Q: What does rev-vdW-DF2 give for the elementary step CH3C(CH)CH* + * → CH3CCH* + CH* on Mo(110) (remark: not checked against measurements)?
A: The reaction energy E_rxn, non-interacting separate adsorbates is -1.12 eV.